Compound; Symmetry; System; Method; Remark; Bader charge on Ni for defect charge state q = +1 [e]
InAl3As4 (indium aluminum arsenide); P-43m; Ni incorporated on the Al sublattice, alloy with an ordered atomic arrangement; r2SCAN; this charge state isn't settled; 0.33